DFT results

rVV10 predicts that C₄H₅N₃Se (P1̄) has a calculated bandgap energy of 3.16 eV.

PBEsol gives BaIrO₂ (Cmcm) ((010) plane strained biaxially by +2%, remaining dimensions unchanged) (remark: doubtful) a total energy per atom referenced to zero strain of 7.742 meV per atom.

PBEsol gives Al₂RuTi (F4̄3m) (+1.5% equibiaxial strain in (111)) a hole conductivity effective mass (directional harmonic mean) of 0.623 m_0, a total energy per atom referenced to zero strain of 7.055 meV per atom and a mean in-plane stress (negative in compression) of 5.204 GPa.

SG4 predicts that CaZnSb2 (I4/mmm) (remark: without LO-TO splitting) has a top zone-centre optical mode of 192 cm⁻¹.

PBEsol predicts that NiRuSn₂Sr (P4/nmm) has a density of states within about 0.2 eV of the Fermi energy of 0.649 states/eV per atom.

PET-OMat-S (machine-learned potential) gives C₅Sn₄W (P3m1) an atomic volume of 15.7 Å³ per atom.

optB88-vdW gives CsF₂Tl (Amm2) (remark: doubtful: it relaxed to a cell whose proportions differ from the given one's by over 8%) an atomic volume of 25.0 Å³ per atom.

MACE-MPA-0 (machine-learned potential) predicts that ordered In₀.₈Al₀.₂P₀.₈Sb₀.₂ (R3m) has an atomic volume of 26.9 Å³ per atom.

AM05 predicts that Cl₂IInLi₂ (I4̄2m) has a hole conductivity effective mass (directional harmonic mean) of 1.233 m_0.

OFR2 gives Al₂AuZn₃ (R3̄m) (at the lattice parameters of Mg₂AuZn₃) a calculated bandgap energy of 0.00 eV.

PBEsol predicts that CoGe₂Hf₂NiSi₂ (P1) (P1 configuration, 50% heteroatomic pairs) has an atomic volume of 14.3 Å³ per atom.

r2SCAN+rVV10 gives Ge₂HgS₂Te (P3̄m1) (pressurized to 4.5 GPa) a density of states within about 0.2 eV of the Fermi energy of 0.172 states/eV per atom.

PBEsol gives Ca2Ag8BiSb (P-4m2) an atomic volume of 20.5 Å³ per atom.

MACE-MPA-0 (machine-learned potential) predicts that Al₃Ga₄P₃Sb₄ (R3m) has an atomic volume of 25.7 Å³ per atom.

PBEsol gives GeSe2 (P41212) (+3% shear strain between [100] and [001]) an electron band mass of 0.56 m_0.

LDA gives Al₃CoIrNiZr₃ (P6̄2m) (remark: doubtful: it includes the strain energy of another functional's geometry) a total-energy difference E − E(ordered P6̄) of 0.843 meV per atom.